Computed values

| compound | symmetry | system | functional | remark | result |
|---|---|---|---|---|---|
| ZnAlPS | R3m | +2% biaxial strain in (10-10), no Poisson relaxation | r2SCAN meta-GGA | - | E(ε) − E(0) 9.491 meV per atom; average in-plane stress (tensile positive) 3.732 GPa |
| Ba3HfZr2O9 | P-3m1 | under +3.38% shear between [0001] and [11-20] | MACE-MPA-0 (machine-learned potential) | - | E(ε) − E(0) 5.221 meV per atom; stress in shear 3.252 GPa |
| BaSrCdAs2 | Cmc21 | -3% biaxial strain in the (001) plane, other dimensions held | DFT (PBEsol) | - | E(ε) − E(0) 20.93 meV per atom; average in-plane stress (tensile positive) -4.076 GPa |
| AlInWO6 | P312 | biaxial ε_∥ = +1%, (10-10) plane | DFT (PBEsol) | - | E(ε) − E(0) 2.602 meV per atom; average in-plane stress (tensile positive) 3.924 GPa |
| Al2PSb | R3m | -3% biaxial strain in the (10-10) plane | PET-OMAD-S+D3(BJ) (machine-learned potential) | - | E(ε) − E(0) 16.06 meV per atom; average in-plane stress (tensile positive) -3.659 GPa |
| In3Al2P2Sb3 | R3m | +3% biaxial strain in the (0001) plane, other dimensions held | GAM | - | E(ε) − E(0) 16.60 meV per atom; average in-plane stress (tensile positive) 2.775 GPa |
| rock-salt MgSe | - | +3.6% axial strain in the [001] direction | DFT (PBEsol) | - | E(ε) − E(0) 7.930 meV per atom; uniaxial stress (+ tensile, − compressive) 3.337 GPa |
| Ti4ZrN4 | I4/m | biaxial ε_∥ = -4.5%, (001) plane | GFN1-xTB (tight binding) | - | E(ε) − E(0) 42.52 meV per atom; average in-plane stress (tensile positive) -17.00 GPa |
| α-WO3 | P4/nmm | under +3% shear between [001] and [110] | vdW-DF3-opt1 | - | E(ε) − E(0) 2.323 meV per atom; stress in shear 1.761 GPa |
| TiO2-II | Pbcn | +2.4% uniaxial strain along [010] | r2SCAN meta-GGA | - | E(ε) − E(0) 3.895 meV per atom; uniaxial stress (+ tensile, − compressive) 5.026 GPa |
| Ta2O5 | Pmmn | +1.6% biaxial strain in (100), no Poisson relaxation | DFT (PBEsol) | - | E(ε) − E(0) 10.09 meV per atom; average in-plane stress (tensile positive) 6.960 GPa |
| TiAg3 | P6_3/mmc | biaxial ε_∥ = -1%, (0001) plane | HSE06 hybrid DFT | doubtful | E(ε) − E(0) 2.096 meV per atom; average in-plane stress (tensile positive) -1.894 GPa |